Calculated properties

InGaZnO4 quenched into the amorphous state at 270 K ps⁻¹, Ga atom (neighbours O at 1.86, 1.90 and 1.91 Å; H at 1.67 and 2.05 Å; nearest metal Zn at 3.17 Å; 1.67 Å from the defect) at an O vacancy holding two H (charge 0; as two H on metals; the missing O was bonded to 1 In, 1 Ga and 2 Zn; nearest metals Ga at 1.8 Å, Zn at 2.0 Å, In at 2.2 Å, Zn at 2.3 Å and In at 3.6 Å)
functional: HSE06 on r2SCAN geometries
remark: such values missed their lab check; a learned potential made the glass
quadrupole coupling C_Q of ⁷¹Ga: 23.4 MHz
field-gradient asymmetry η: 0.18